isolated S⁰–Ge⁰ atom pair, lowest-energy state found, with respect to the isolated atoms by scalar-relativistic MP2 (remark: not checked against measurements) → interatomic potential at 1.8 Å -4.945 eV
isolated Hf⁰–Re⁰ atom pair, lowest-energy state found, with respect to the isolated atoms by scalar-relativistic PBE0 (remark: not checked against measurements) → interatomic potential at 1 Å 259.1 eV
an isolated pair of neutral Sn and Tl atoms, lowest electronic state found, relative to the separate atoms by scalar-relativistic PBE0 (remark: not checked against measurements; lacks spin-orbit coupling, which matters here) → interatomic potential at 1.2 Å 145.1 eV, interatomic potential at 1.3 Å 93.78 eV, interatomic potential at 1.4 Å 60.81 eV, interatomic potential at 1.5 Å 39.53 eV, interatomic potential at 1.6 Å 25.65 eV, interatomic potential at 1.8 Å 10.46 eV
isolated N⁰–Pt⁰ atom pair, lowest-energy state found, with respect to the isolated atoms by scalar-relativistic LDA (remark: not checked against measurements) → interatomic potential at 0.2 Å 8547.1 eV, interatomic potential at 0.25 Å 5264.0 eV, interatomic potential at 0.3 Å 3427.2 eV, interatomic potential at 0.35 Å 2296.6 eV, interatomic potential at 0.4 Å 1589.5 eV, interatomic potential at 0.45 Å 1134.3 eV
isolated F⁰–Xe⁰ atom pair, lowest-energy state found, with respect to the isolated atoms by scalar-relativistic MP2 (remark: not checked against measurements) → interatomic potential at 0.2 Å 8775.5 eV, interatomic potential at 0.25 Å 5406.6 eV, interatomic potential at 0.3 Å 3579.5 eV, interatomic potential at 0.35 Å 2499.3 eV, interatomic potential at 0.4 Å 1788.8 eV, interatomic potential at 0.45 Å 1294.8 eV
isolated Be⁰–Pb⁰ atom pair, lowest-energy state found, with respect to the isolated atoms by scalar-relativistic ωB97M-V (remark: not checked against measurements) → interatomic potential at 0.15 Å 9428.2 eV, interatomic potential at 0.2 Å 5252.0 eV, interatomic potential at 0.25 Å 3263.8 eV, interatomic potential at 0.3 Å 2162.8 eV, interatomic potential at 0.35 Å 1481.8 eV, interatomic potential at 0.4 Å 1044.2 eV
isolated Al⁰–P⁰ atom pair, lowest-energy state found, with respect to the isolated atoms by scalar-relativistic Hartree-Fock (remark: not checked against measurements) → interatomic potential at 1.5 Å 7.963 eV, interatomic potential at 1.6 Å 4.944 eV, interatomic potential at 1.8 Å 1.250 eV, interatomic potential at 2 Å -0.310 eV
an isolated pair of neutral F and Cr atoms, lowest electronic state found, relative to the separate atoms by scalar-relativistic ωB97M-V (remark: not checked against measurements) → interatomic potential at 0.9 Å 47.71 eV, interatomic potential at 1 Å 28.47 eV, interatomic potential at 1.1 Å 16.07 eV, interatomic potential at 1.2 Å 7.673 eV, interatomic potential at 1.3 Å 2.044 eV, interatomic potential at 1.4 Å -1.403 eV
an isolated pair of neutral Rh and Os atoms, lowest electronic state found, relative to the separate atoms by scalar-relativistic Hartree-Fock (remark: not checked against measurements; lacks spin-orbit coupling, which matters here) → interatomic potential at 1.8 Å 6.539 eV, interatomic potential at 2 Å 2.700 eV, interatomic potential at 2.2 Å 1.170 eV
isolated Se⁰–Br⁰ atom pair, lowest-energy state found, with respect to the isolated atoms by scalar-relativistic LDA (remark: not checked against measurements) → interatomic potential at 1.3 Å 38.01 eV, interatomic potential at 1.4 Å 23.30 eV, interatomic potential at 1.5 Å 13.44 eV, interatomic potential at 1.6 Å 6.918 eV, interatomic potential at 1.8 Å -0.077 eV, interatomic potential at 2 Å -2.768 eV
isolated Ti⁰–Pt⁰ atom pair, lowest-energy state found, with respect to the isolated atoms by scalar-relativistic ωB97M-V (remark: not checked against measurements; lacks spin-orbit coupling, which matters here) → interatomic potential at 1 Å 142.3 eV, interatomic potential at 1.1 Å 86.37 eV, interatomic potential at 1.2 Å 52.20 eV, interatomic potential at 1.3 Å 30.78 eV, interatomic potential at 1.4 Å 17.14 eV, interatomic potential at 1.5 Å 8.720 eV
isolated Ga⁰–Sb⁰ atom pair, lowest-energy state found, with respect to the isolated atoms by scalar-relativistic LDA (remark: not checked against measurements) → interatomic potential at 2.2 Å -1.925 eV, interatomic potential at 2.4 Å -2.397 eV
isolated Ag⁰–Hf⁰ atom pair, lowest-energy state found, with respect to the isolated atoms by scalar-relativistic Hartree-Fock (remark: not checked against measurements) → interatomic potential at 0.9 Å 393.1 eV, interatomic potential at 1 Å 240.7 eV
isolated Cl⁰–Lu⁰ atom pair, lowest-energy state found, with respect to the isolated atoms by scalar-relativistic r2SCAN (remark: not checked against measurements) → interatomic potential at 1.3 Å 34.64 eV, interatomic potential at 1.4 Å 21.53 eV, interatomic potential at 1.5 Å 12.57 eV, interatomic potential at 1.6 Å 6.351 eV, interatomic potential at 1.8 Å -0.925 eV, interatomic potential at 2 Å -4.188 eV
isolated Be⁰–Nb⁰ atom pair, lowest-energy state found, with respect to the isolated atoms by scalar-relativistic Hartree-Fock (remark: not checked against measurements) → interatomic potential at 1.4 Å 8.539 eV, interatomic potential at 1.5 Å 5.937 eV, interatomic potential at 1.6 Å 4.032 eV, interatomic potential at 1.8 Å 1.699 eV, interatomic potential at 2 Å 0.566 eV, interatomic potential at 2.2 Å 0.118 eV
isolated Cl⁰–Hf⁰ atom pair, lowest-energy state found, with respect to the isolated atoms by scalar-relativistic LDA (remark: not checked against measurements) → interatomic potential at 0.7 Å 528.4 eV, interatomic potential at 0.8 Å 323.3 eV, interatomic potential at 0.9 Å 200.1 eV
isolated Li⁰–B⁰ atom pair, lowest-energy state found, with respect to the isolated atoms by scalar-relativistic MP2 (remark: not checked against measurements) → interatomic potential at 0.25 Å 306.9 eV, interatomic potential at 0.3 Å 212.1 eV, interatomic potential at 0.35 Å 149.9 eV, interatomic potential at 0.4 Å 108.1 eV, interatomic potential at 0.45 Å 79.43 eV, interatomic potential at 0.5 Å 59.56 eV
an isolated pair of neutral Ne and Pb atoms, lowest electronic state found, relative to the separate atoms by scalar-relativistic PBE0 (remark: not checked against measurements; lacks spin-orbit coupling, which matters here) → interatomic potential at 1.5 Å 12.14 eV, interatomic potential at 1.6 Å 7.989 eV, interatomic potential at 1.8 Å 3.517 eV, interatomic potential at 2 Å 1.559 eV, interatomic potential at 2.2 Å 0.682 eV, interatomic potential at 2.4 Å 0.287 eV
isolated Os⁰–Pt⁰ atom pair, lowest-energy state found, with respect to the isolated atoms by scalar-relativistic LDA (remark: not checked against measurements) → interatomic potential at 0.45 Å 7755.7 eV, interatomic potential at 0.5 Å 5415.8 eV, interatomic potential at 0.6 Å 2757.9 eV, interatomic potential at 0.7 Å 1517.0 eV, interatomic potential at 0.8 Å 869.0 eV, interatomic potential at 0.9 Å 511.1 eV
isolated O⁰–As⁰ atom pair, lowest-energy state found, with respect to the isolated atoms by scalar-relativistic MP2 (remark: not checked against measurements) → interatomic potential at 1 Å 33.10 eV, interatomic potential at 1.1 Å 15.59 eV, interatomic potential at 1.2 Å 5.434 eV, interatomic potential at 1.3 Å -0.251 eV, interatomic potential at 1.4 Å -3.249 eV
an isolated pair of neutral H and Au atoms, lowest electronic state found, relative to the separate atoms by scalar-relativistic PBE0 (remark: not checked against measurements) → interatomic potential at 0.7 Å 39.15 eV, interatomic potential at 0.8 Å 21.15 eV, interatomic potential at 0.9 Å 10.76 eV, interatomic potential at 1 Å 4.631 eV, interatomic potential at 1.1 Å 1.006 eV, interatomic potential at 1.2 Å -1.096 eV
an isolated pair of neutral Cu and Ir atoms, lowest electronic state found, relative to the separate atoms by scalar-relativistic ωB97M-V (remark: not checked against measurements; lacks spin-orbit coupling, which matters here) → interatomic potential at 1.6 Å 7.850 eV, interatomic potential at 1.8 Å 1.507 eV, interatomic potential at 2 Å -1.086 eV, interatomic potential at 2.2 Å -1.963 eV
isolated I⁰–Re⁰ atom pair, lowest-energy state found, with respect to the isolated atoms by scalar-relativistic LDA (remark: not checked against measurements; lacks spin-orbit coupling, which matters here) → interatomic potential at 2 Å 0.294 eV, interatomic potential at 2.2 Å -2.347 eV, interatomic potential at 2.4 Å -3.088 eV
an isolated pair of neutral Cl and I atoms, lowest electronic state found, relative to the separate atoms by scalar-relativistic LDA (remark: not checked against measurements) → interatomic potential at 2 Å -2.089 eV, interatomic potential at 2.2 Å -3.199 eV
isolated Fe⁰–As⁰ atom pair, lowest-energy state found, with respect to the isolated atoms by scalar-relativistic Hartree-Fock (remark: not checked against measurements) → interatomic potential at 0.6 Å 759.4 eV, interatomic potential at 0.7 Å 455.5 eV, interatomic potential at 0.8 Å 278.9 eV, interatomic potential at 0.9 Å 171.7 eV, interatomic potential at 1 Å 107.7 eV, interatomic potential at 1.1 Å 67.99 eV
isolated F⁰–Re⁰ atom pair, lowest-energy state found, with respect to the isolated atoms by scalar-relativistic PBE0 (remark: not checked against measurements; lacks spin-orbit coupling, which matters here) → interatomic potential at 0.8 Å 165.5 eV, interatomic potential at 0.9 Å 95.63 eV, interatomic potential at 1 Å 55.53 eV, interatomic potential at 1.1 Å 31.52 eV, interatomic potential at 1.2 Å 16.94 eV, interatomic potential at 1.3 Å 8.221 eV
isolated He⁰–Ne⁰ atom pair, lowest-energy state found, with respect to the isolated atoms by scalar-relativistic CCSD(T) (remark: the same calculation in r2SCAN missed its lab check on noble gases' repulsion below 80 eV) → interatomic potential at 0.05 Å 4238.2 eV, interatomic potential at 0.07 Å 2733.2 eV, interatomic potential at 0.1 Å 1661.6 eV, interatomic potential at 0.125 Å 1185.8 eV, interatomic potential at 0.15 Å 880.4 eV, interatomic potential at 0.2 Å 521.3 eV
isolated Co⁰–As⁰ atom pair, lowest-energy state found, with respect to the isolated atoms by scalar-relativistic LDA (remark: not checked against measurements) → interatomic potential at 0.6 Å 774.4 eV, interatomic potential at 0.7 Å 453.8 eV, interatomic potential at 0.8 Å 269.1 eV, interatomic potential at 0.9 Å 160.3 eV, interatomic potential at 1 Å 94.01 eV, interatomic potential at 1.1 Å 55.54 eV
an isolated pair of neutral Be and Pd atoms, lowest electronic state found, relative to the separate atoms by scalar-relativistic ωB97M-V (remark: not checked against measurements) → interatomic potential at 1.5 Å 0.075 eV, interatomic potential at 1.6 Å -0.989 eV
isolated Mn⁰–Ba⁰ atom pair, lowest-energy state found, with respect to the isolated atoms by scalar-relativistic PBE0 (remark: not checked against measurements) → interatomic potential at 0.3 Å 8587.2 eV, interatomic potential at 0.35 Å 5797.9 eV, interatomic potential at 0.4 Å 4070.4 eV, interatomic potential at 0.45 Å 2908.5 eV, interatomic potential at 0.5 Å 2077.9 eV, interatomic potential at 0.6 Å 1118.9 eV
isolated F⁰–Cs⁰ atom pair, lowest-energy state found, with respect to the isolated atoms by scalar-relativistic MP2 (remark: not checked against measurements) → interatomic potential at 0.2 Å 8868.2 eV, interatomic potential at 0.25 Å 5461.5 eV, interatomic potential at 0.3 Å 3617.8 eV, interatomic potential at 0.35 Å 2525.3 eV, interatomic potential at 0.4 Å 1803.8 eV, interatomic potential at 0.45 Å 1304.9 eV
isolated Na⁰–Mn⁰ atom pair, lowest-energy state found, with respect to the isolated atoms by scalar-relativistic CCSD(T) (remark: not checked against measurements) → interatomic potential at 0.45 Å 776.9 eV, interatomic potential at 0.5 Å 562.4 eV, interatomic potential at 0.6 Å 319.1 eV, interatomic potential at 0.7 Å 198.6 eV, interatomic potential at 0.8 Å 130.5 eV, interatomic potential at 0.9 Å 86.14 eV